{"compound": "rhombohedral Cr3FeTa2", "space_group": "#166", "method": "optPBE-vdW", "near-Fermi-level density of states (DOS, window half-width ≈ 0.2 eV) [states/eV per atom]": 1.430, "spin polarization around the Fermi energy [%]": 13.25, "largest local spin magnetic moment μ_spin [μ_B]": 0.708}
{"compound": "Si4GeSn3", "space_group": "P3m1", "system": "+1.6% biaxial strain in the (0001) plane, other dimensions held", "method": "r²SCAN+D3(BJ)", "near-Fermi-level density of states (DOS, window half-width ≈ 0.2 eV) [states/eV per atom]": 0.024, "elastic strain energy [meV atom⁻¹]": 6.547, "mean biaxial stress (tension positive) [GPa]": 2.480}
{"compound": "AuCu2Li", "space_group": "I-4m2", "system": "+0.8% biaxial strain in the (110) plane", "method": "DFT (LDA)", "near-Fermi-level density of states (DOS, window half-width ≈ 0.2 eV) [states/eV per atom]": 0.263, "avg. Fermi velocity vF [10⁵ m/s]": 9.728}
{"compound": "cubic CrIr3", "space_group": "#221", "system": "applied [110]–[001] shear of +0.75%", "method": "DFT-PBEsol", "near-Fermi-level density of states (DOS, window half-width ≈ 0.2 eV) [states/eV per atom]": 0.707, "avg. Fermi velocity vF [10⁵ m/s]": 5.804, "spin polarization around the Fermi energy [%]": 39.25, "largest local spin magnetic moment μ_spin [μ_B]": 1.501, "elastic strain energy [meV atom⁻¹]": 0.671, "stress in shear [GPa]": 2.217}